| formula | case | method | remark | result |
|---|---|---|---|---|
| Ta segregated at the Σ9 (114)[1-10] symmetric tilt grain boundary in fcc Cu | Γ = 1/1.08 atoms/nm² | r2SCAN meta-GGA | only its sign was checked against measurements | Rice-Wang change in work of separation per solute atom, solute at its most stable site on either fracture surface (negative if embrittling) 0.39 eV; areal change in separation energy caused by the solute, for the most favorable site on either fracture surface 0.06 J/m2 |
| Ar solute at the Σ9(221)[1-10] STGB in bcc Mo | Γ = 1/0.89 atoms/nm² | DFT (PBEsol) | only its sign in r2SCAN was checked against measurements | Rice-Wang change in work of separation per solute atom, solute at its most stable site on either fracture surface (negative if embrittling) -5.62 eV |